Computed values

At the DFT (r2SCAN) level, the coherent twin boundary with (111) as the twin plane in aluminum (Fm-3m) (ε_∥ = −2% (biaxial, in-plane, tension positive)) (remark: rough) shows an excess volume per unit fault area, ΔV/A of 0.02 Å. According to DFT (r2SCAN), the hexagonal stacking inclusion, four layers thick, on (111) in cadmium telluride (F-43m) (both interfaces combined) has an excess volume per unit fault area, ΔV/A of 0.04 Å and a potential energy offset for electrons across the fault, cation-face side minus anion-face side of 0.029 eV. At the DFT (r2SCAN) level, the intrinsic stacking fault (ISF) on (111) in indium phosphide (F-43m) (3% out-of-plane compression, with work against the resulting constant stress counted in the energy) shows an excess volume per unit fault area, ΔV/A of 0.026 Å and a potential energy offset for electrons across the fault, cation-face side minus anion-face side of 0.037 eV. According to DFT (r2SCAN), the twin lamella three spacings thick on (111) in Pd (Fm-3m) (both faces together) (remark: rough) has an excess volume per unit fault area, ΔV/A of 0.04 Å. According to DFT (r2SCAN), the coherent twin boundary with (10-12) as the twin plane in titanium (P6_3/mmc) (remark: rough) has an excess volume per unit fault area, ΔV/A of -0.06 Å. According to DFT (r2SCAN), the extrinsic stacking fault (ESF) on (111) in beryllium telluride (F-43m) has an excess volume per unit fault area, ΔV/A of 0.039 Å and a potential energy offset for electrons across the fault, cation-face side minus anion-face side of -0.042 eV. According to DFT (r2SCAN), the I_1 stacking fault on (0001) in zinc oxide (P6_3mc) (stretched by 3% perpendicular to the plane, with the work term for that constant stress included) has an excess volume per unit fault area, ΔV/A of 0.01 Å and a potential energy offset for electrons across the fault, cation-face side minus anion-face side of -0.059 eV. According to DFT (r2SCAN), the I3 stacking fault, also called T2, on the (0001) plane in zinc sulfide (P6_3mc) has an excess volume per unit fault area, ΔV/A of -0.018 Å and a potential energy offset for electrons across the fault, cation-face side minus anion-face side of -0.022 eV.